According to r2SCAN-L, hexagonal Ti3Ru2In3 (P-62m) has a calculated band gap of 0.00 eV. According to HSE, Ag2CdSiS2Se2 (C2) (-1.6% biaxial strain in the (001) plane) has a volume of 23.7 Å^3/atom. At the r²SCAN level, Ta2CrMn (Fm-3m) shows a volume of 14.4 Å^3/atom. At the HSE level, rhombohedral MgHg5S6 (R32) shows a calculated band gap of 1.02 eV. According to r²SCAN, orthorhombic ordered Hf1.5Ti0.5N (Amm2) (biaxial ε∥ = -0.5%, (001) plane) has a calculated band gap of 0.00 eV. At the PBEsol+SOC level, LiY2RuO6 (C2/m) shows a net spin moment of 0.30 μB/atom. According to HSE, monoclinic IrGe (P2_1/c) has a calculated band gap of 0.00 eV. Experiment gives IrGe (phase not stated) a band gap of 0 eV (a metal, no gap). At the LDA level, trigonal Al3NiPt (P3m1) shows an E_f of -0.83 eV per atom. According to r²SCAN, orthorhombic SrRuAl2 (Cmcm) has a D_calc of 4.541 g cm⁻³, an average nearest-neighbor distance of 2.685 Å, a lattice parameter a of 4.204 Å, a unit-cell parameter b of 11.62 Å, a c of 7.269 Å and a mean distance d_avg of the 6 nearest atoms from the Ru site of 2.535 Å. According to r²SCAN, monoclinic SrCaFeN2 (C2/m) (uniaxial strain ∥ [100]: -1.5%) has an average electron effective mass of 1.10 m_e. According to GGA-PBE, orthorhombic Mn23B2C4 (Imm2) has a largest atomic spin magnetic moment of 2.250 μB. According to HSE12s, tetragonal ordered Ba0.75Sr0.25Mg (P4/mmm) (+3% strain along the [001] axis, no transverse cell relaxation) has a density of states N(E) averaged over approximately EF ± 0.2 eV of 0.772 states/eV per atom. At the LDA level, an atomically thin sheet of ordered As2S1.5Te1.5 (ε_biax = -3% in plane) shows an average electron effective mass of 0.24 m_e. According to PET-OMAD-S (machine-learned potential), NaAuI6 (P-1) has a modulus of rigidity (Hill average) of 5.74 GPa, a Young's modulus E in the Hill approximation of 14.48 GPa, a ν_VRH of 0.261, a polycrystalline longitudinal sound velocity of 1.893 km s⁻¹, a shear sound speed (polycrystalline) of 1.076 km s⁻¹ and a Debye temperature ΘD from the average sound velocity of 103.2 K. According to SevenNet-0 (machine-learned potential), monoclinic PbTiGe2O7 (C2) has an E_f of -1.97 eV per atom. At the r²SCAN level, Y2Os2CGe2 (C2/m) shows a density of states N(E) averaged over approximately EF ± 0.2 eV of 0.340 states/eV per atom. According to r2SCAN+rVV10, orthorhombic Co5Ni (Cmmm) (uniaxial strain ∥ [100]: +0.8%) has a calculated band gap of 0.00 eV. At the PBEsol+DMFT level, tetragonal V2Se (P4/nmm) (+2.4% strain along the [001] axis, no transverse cell relaxation) shows a largest long-lived d-shell local moment in the paramagnetic state of 0.274 μB, a largest unscreened (instantaneous) d-shell local moment of 1.909 μB and a ratio of the quasiparticle effective mass to the band mass of 1.313. At the r²SCAN level, MnIrO4 (P2/m) (-1% biaxial strain in the (100) plane) (remark: doubtful) shows a calculated band gap of 0.00 eV. At the GGA-PBEsol level, inverse Heusler Fe2CoSi (F-43m) shows an E_f of -0.42 eV per atom. According to MACE-MPA-0 (machine-learned potential), tetragonal FePt3Co12 (P4/mmm) has an elastic modulus C44 of 133.5 GPa, a ν_VRH of 0.282, a polycrystalline longitudinal sound velocity of 5.384 km s⁻¹, a shear sound speed (polycrystalline) of 2.965 km s⁻¹ and a Debye temperature ΘD from the average sound velocity of 429.4 K. According to r²SCAN, NaMoF6 (Fm-3m) has a spin polarisation near the Fermi level of 100 % and a largest atomic spin magnetic moment of 0.886 μB. At the PET-OMat-S (machine-learned potential) level, orthorhombic MgGa2Te4 (Aem2) shows a modulus of rigidity (Hill average) of 14.64 GPa, a Young's modulus E in the Hill approximation of 36.73 GPa, a highest Gamma-point phonon wavenumber of the calculated cell of 254.4 1/cm, a ΔE relative to the I-42m configuration of -4.057 meV atom⁻¹, a ν_VRH of 0.254 and a polycrystalline longitudinal sound velocity of 3.046 km s⁻¹. At the PET-OMat-S (machine-learned potential) level, MoRu2 (C2/m) (+3% uniaxial strain along [100]) shows a volume of 14.6 Å^3/atom. At the vdW-DF3-opt2 level, trigonal GeSb4Se7 (P-3m1) shows a volume of 26.0 Å^3/atom. At the HSE06+BSE level, tetragonal KNaTlPO4 (I-4) shows a binding energy Eb of the lowest-energy direct exciton of 1.037 eV, an excitation energy of the lowest-lying bright excitonic state of 3.874 eV and a RI at 589 nm (incl. excitons) of 1.956. According to r²SCAN, triclinic Mg4TeSeS10 (P-1) (at p = 1 GPa) has a maximum distance from Mg to its first-shell neighbors of 3.100 Å and a relative change in volume ΔV/V0 of -2.124 %. According to r²SCAN, PdPtCu4Zn6 (I4/mmm) has a density of states N(E) averaged over approximately EF ± 0.4 eV of 0.289 states/eV per atom. At the r2SCAN+rVV10 level, rhombohedral Mg3Ga2O6 (R3m) (lattice fixed to that of Mg3In2O6) (remark: doubtful) shows a hole eff. mass (directional harmonic avg.) of 3.295 m_e. At the LDA level, hexagonal ordered GaSe0.75S0.25 (P6_3mc) shows an average electron effective mass of 0.13 m_e. At the TM level, Cs2CaSnO4 (P2/m) shows a volume of 17.5 Å^3/atom. According to r2SCAN+D3(BJ), monoclinic Zn4SbP3Br4 (Cm) has a mean distance d_avg of the 2 nearest atoms from the Br site of 2.432 Å.